We ran r2SCAN+rVV10 on polar o-HfO2 with 6.25% of the cations replaced by Y and 1.56% of the O sites left vacant as compensation (clamped to the polar phase's (111) plane at -1% biaxial strain, in its own lowest orientation, one quasi-random Hf30Y2O63 cell) and found that its mean Bader charge of Y is 2.23 e, its mean Bader charge of Hf is 2.73 e and its mean Bader charge of O is -1.37 e.